Simulation summary

Task: estimate the r²SCAN+rVV10 result for AsTeSe3 (space group P21/m).
Answer: modulus of rigidity (G) 14.1 GPa, Young's modulus 36.8 GPa, Poisson ratio (ν) 0.31, density ρ 5.56 g/cm³, inverse volume compressibility 28.6 GPa and universal elastic anisotropy index 2.9

Q: What does r2SCAN give for Ta5Rh (space group P4/mmm)?
A: The modulus of rigidity (G) is 65.1 GPa, the Young's modulus is 178 GPa, the Poisson ratio (ν) is 0.37, the density ρ is 16.2 g/cm³, the inverse volume compressibility is 221 GPa and the universal elastic anisotropy index is 0.52.

Task: estimate the r2SCAN result for Sc2Fe (space group I4/mmm).
Answer: modulus of rigidity (G) 43.8 GPa, Young's modulus 109 GPa, Poisson ratio (ν) 0.24, density ρ 4.34 g/cm³, inverse volume compressibility 67.7 GPa and universal elastic anisotropy index 0.89

Q: What does r2SCAN give for V6WMo (space group Amm2)?
A: The modulus of rigidity (G) is 60.3 GPa, the Young's modulus is 164 GPa, the Poisson ratio (ν) is 0.36, the density ρ is 8.73 g/cm³, the inverse volume compressibility is 191 GPa and the universal elastic anisotropy index is 0.64.

Task: estimate the r2SCAN result for Ba3Cu2Sc2O5S2 (space group I4/mmm).
Answer: modulus of rigidity (G) 49.8 GPa, Young's modulus 127 GPa, Poisson ratio (ν) 0.27, density ρ 5.51 g/cm³, inverse volume compressibility 88.8 GPa and universal elastic anisotropy index 0.50

Q: What does r2SCAN give for Sr2(Se2O5)(SeO3) (space group P-1)?
A: The modulus of rigidity (G) is 15.5 GPa, the Young's modulus is 40.0 GPa, the Poisson ratio (ν) is 0.29, the density ρ is 4.06 g/cm³, the inverse volume compressibility is 28.2 GPa and the universal elastic anisotropy index is 2.4.

Task: estimate the r2SCAN result for Rh5Sb (space group Cmmm).
Answer: modulus of rigidity (G) 101 GPa, Young's modulus 266 GPa, Poisson ratio (ν) 0.32, density ρ 12 g/cm³, inverse volume compressibility 243 GPa and universal elastic anisotropy index 0.37

Q: What does r2SCAN give for Ca3Pd2Cu7 (space group R-3m)?
A: The modulus of rigidity (G) is 35.0 GPa, the Young's modulus is 93.1 GPa, the Poisson ratio (ν) is 0.33, the density ρ is 6.61 g/cm³, the inverse volume compressibility is 91.1 GPa and the universal elastic anisotropy index is 0.09.

Q: What does r²SCAN+rVV10 give for Ba2Zn2P3 (space group C2/m)?
A: The modulus of rigidity (G) is 36.2 GPa, the Young's modulus is 88.7 GPa, the Poisson ratio (ν) is 0.22, the density ρ is 4.89 g/cm³, the inverse volume compressibility is 53.2 GPa and the universal elastic anisotropy index is 0.25.

Task: estimate the r2SCAN result for HfReSi (space group P-62m).
Answer: modulus of rigidity (G) 148 GPa, Young's modulus 366 GPa, Poisson ratio (ν) 0.24, density ρ 13.9 g/cm³, inverse volume compressibility 231 GPa and universal elastic anisotropy index 0.14

Q: What does r2SCAN give for YAuIn2 (space group I4/mmm)?
A: The modulus of rigidity (G) is 32.9 GPa, the Young's modulus is 85.9 GPa, the Poisson ratio (ν) is 0.30, the density ρ is 9.31 g/cm³, the inverse volume compressibility is 73.4 GPa and the universal elastic anisotropy index is 0.48.

Task: estimate the r2SCAN result for Sc8Ag2In (space group C2/m).
Answer: modulus of rigidity (G) 24.8 GPa, Young's modulus 66.1 GPa, Poisson ratio (ν) 0.33, density ρ 4.58 g/cm³, inverse volume compressibility 64.1 GPa and universal elastic anisotropy index 3.4